DFT results

| Compound | System | Theory | Remark | Result |
|---|---|---|---|---|
| non-crystalline InGaZnO4 formed by cooling at 270 kelvin per picosecond | O atom (bonded to 2 In and 1 Ga; 3.26 Å from the defect) at interstitial H (charge -1; as a hydroxyl; nearest metals Zn at 2.5 Å, In at 2.7 Å, Ga at 2.9 Å, In at 3.0 Å and In at 3.0 Å) | LAK on r²SCAN geometries | such values missed their lab check; a learned potential made the glass; it may ionize in a larger cell; metals trap two of the electrons, and in HSE06 such forms are almost never as stable as charge +1 | ¹⁷O QCC (C_Q) 3.74 MHz |
| amorphous In-Zn oxide (In:Zn = 1:3) | O atom (bonded to 1 In and 3 Zn at 1.94 to 2.15 Å), defect-free, quenched sample 4 | r²SCAN | such values missed their lab check; a learned potential made the glass | ¹⁷O QCC (C_Q) -2.47 MHz; η_Q 0.26 |